First-principles data

Compound, Symmetry, Case, lab value, Functional, Remark, Result
InPt3, P63/mmc, -, -, BEEF-vdW, -, formation energy -0.32 eV/atom
fluorite-type SrCl2, Fm-3m, "-2.4% uniaxial strain along [110], other dimensions held", unstrained SrCl2 (Fm-3m): band gap 7.5 eV, GW (G0W0 from r²SCAN), -, computed band gap 7.91 eV
AuPd3Ca2, R-3m, -, -, v2-sregTM, -, density of states within about 0.2 eV of the Fermi level 0.441 states/eV per atom
Ca6SeTe3S2, C2, -, -, r2SCAN, doubtful, mean electron effective mass 0.40 m_e